## Pb₂Ge₃SeTe₄ in No. 44
r2SCAN+rVV10 results
calculated direct band gap: 0.694 eV